First-principles data

We ran r2SCAN with HSE06 band edges on a WSi2 contact on GaN (10-10) (remark: this method failed its lab check) and found that its Ec − EF at the interface is 0.64 eV and its EF − Ev at the interface is 2.52 eV.